r²SCAN+rVV10 predicts that C<sub>12</sub>H<sub>14</sub>Cl<sub>4</sub>N<sub>4</sub>O<sub>2</sub>Pt (No. 2) has a platinum 5d occupation number per atom of 8.6, a barycentre of the filled part of the Pt 5d band referenced to the valence band edge E<sub>v</sub> of -1.52 eV, a carbon 2p occupation number per atom of 2.4, a barycentre of the filled part of the C 2p band referenced to the valence band edge E<sub>v</sub> of -5.82 eV, an oxygen 2p occupation number per atom of 4.7 and a barycentre of the filled part of the O 2p band referenced to the valence band edge E<sub>v</sub> of -3.50 eV.
r2SCAN meta-GGA predicts that La2Ti3O9 (C2/m) has an oxygen 2p occupation number per atom of 4.9 and a barycentre of the filled part of the O 2p band referenced to the valence band edge E<sub>v</sub> of -2.25 eV.
r2SCAN meta-GGA predicts that LaPt2Ga2 (I4/mmm) has a gallium 4s occupation number per atom of 1.1, a band center ε_4s − E<sub>F</sub> of occupied Ga states of -7.18 eV, a gallium 4p occupation number per atom of 2.2 and a band center ε_4p − E<sub>F</sub> of occupied Ga states of -3.26 eV.
r²SCAN+U gives Fe<sub>3</sub>O<sub>24</sub>P<sub>6</sub>SbSr<sub>2</sub> (No. 146) an iron 3d occupation number per atom of 5.6, a barycentre of the filled part of the Fe 3d band referenced to the valence band edge E<sub>v</sub> of -5.71 eV, an antimony 5s occupation number per atom of 0.7, a barycentre of the filled part of the Sb 5s band referenced to the valence band edge E<sub>v</sub> of -10.29 eV, an antimony 5p occupation number per atom of 1.1 and a barycentre of the filled part of the Sb 5p band referenced to the valence band edge E<sub>v</sub> of -7.11 eV.
r2SCAN meta-GGA predicts that B<sub>2</sub>Ru<sub>5</sub>SiTa<sub>2</sub> (No. 127) has a tantalum 5d occupation number per atom of 3.7, a band center ε_5d − E<sub>F</sub> of occupied Ta states of -3.19 eV, a ruthenium 4d occupation number per atom of 7.3, a band center ε_4d − E<sub>F</sub> of occupied Ru states of -3.27 eV, a silicon 3p occupation number per atom of 2.7 and a band center ε_3p − E<sub>F</sub> of occupied Si states of -4.55 eV.
r2SCAN meta-GGA predicts that NiPdRhZr (No. 47) has a palladium 4d occupation number per atom of 9.2 and a band center ε_4d − E<sub>F</sub> of occupied Pd states of -3.60 eV.
r2SCAN meta-GGA gives Al<sub>2</sub>CoCr<sub>3</sub>S<sub>8</sub> (No. 160) a cobalt 3d occupation number per atom of 7.7, a barycentre of the filled part of the Co 3d band referenced to the valence band edge E<sub>v</sub> of -1.75 eV, an aluminum 3p occupation number per atom of 1.6, a chromium 3d occupation number per atom of 4.7, a barycentre of the filled part of the Cr 3d band referenced to the valence band edge E<sub>v</sub> of -2.95 eV and a sulfur 3p occupation number per atom of 4.7.
r2SCAN meta-GGA gives AgHgO<sub>4</sub>P (No. 43) an oxygen 2p occupation number per atom of 5.1 and a barycentre of the filled part of the O 2p band referenced to the valence band edge E<sub>v</sub> of -4.13 eV.
r²SCAN+rVV10 predicts that Br<sub>6</sub>InKZr (No. 163) has a bromine 4p occupation number per atom of 5.4 and a barycentre of the filled part of the Br 4p band referenced to the valence band edge E<sub>v</sub> of -2.36 eV.
r2SCAN meta-GGA predicts that Au<sub>7</sub>Ba<sub>2</sub>In (No. 115) has an indium 5p occupation number per atom of 2.3 and a band center ε_5p − E<sub>F</sub> of occupied In states of -3.10 eV.
r2SCAN meta-GGA predicts that Nb2Pd9Bi (P4/mmm) has a bismuth 6p occupation number per atom of 3.3 and a band center ε_6p − E<sub>F</sub> of occupied Bi states of -3.81 eV.
r²SCAN+U predicts that BiFeO<sub>6</sub>Sr<sub>2</sub> (No. 87) has a bismuth 6s occupation number per atom of 1.0, a barycentre of the filled part of the Bi 6s band referenced to the valence band edge E<sub>v</sub> of -9.53 eV, a bismuth 6p occupation number per atom of 1.1, a barycentre of the filled part of the Bi 6p band referenced to the valence band edge E<sub>v</sub> of -4.66 eV, an iron 3d occupation number per atom of 5.6 and a barycentre of the filled part of the Fe 3d band referenced to the valence band edge E<sub>v</sub> of -5.95 eV.
r2SCAN meta-GGA predicts that As<sub>3</sub>GeZr<sub>2</sub> (No. 115) has a zirconium 4d occupation number per atom of 3.0, a band center ε_4d − E<sub>F</sub> of occupied Zr states of -2.61 eV, a germanium 4s occupation number per atom of 1.4, a band center ε_4s − E<sub>F</sub> of occupied Ge states of -8.49 eV, a germanium 4p occupation number per atom of 2.7 and an arsenic 4s occupation number per atom of 1.6.
r²SCAN+rVV10 gives CsPo<sub>4</sub>Rb<sub>2</sub>Ta (No. 121) a cesium 5p occupation number per atom of 6.0, a barycentre of the filled part of the Cs 5p band referenced to the valence band edge E<sub>v</sub> of -8.65 eV, a rubidium 4p occupation number per atom of 6.0, a barycentre of the filled part of the Rb 4p band referenced to the valence band edge E<sub>v</sub> of -11.27 eV, a tantalum 5d occupation number per atom of 3.7 and a barycentre of the filled part of the Ta 5d band referenced to the valence band edge E<sub>v</sub> of -1.75 eV.
r2SCAN meta-GGA predicts that MoNi<sub>2</sub>Pt (No. 62) has a molybdenum 4d occupation number per atom of 5.3, a band center ε_4d − E<sub>F</sub> of occupied Mo states of -3.45 eV, a nickel 3d occupation number per atom of 8.8, a band center ε_3d − E<sub>F</sub> of occupied Ni states of -2.21 eV, a platinum 5d occupation number per atom of 8.9 and a band center ε_5d − E<sub>F</sub> of occupied Pt states of -4.44 eV.
r2SCAN meta-GGA predicts that CaFe<sub>2</sub>In<sub>9</sub> (No. 191) has an iron 3d occupation number per atom of 6.9, a band center ε_3d − E<sub>F</sub> of occupied Fe states of -2.27 eV, an indium 5s occupation number per atom of 1.2, a band center ε_5s − E<sub>F</sub> of occupied In states of -5.47 eV, an indium 5p occupation number per atom of 2.1 and a band center ε_5p − E<sub>F</sub> of occupied In states of -3.37 eV.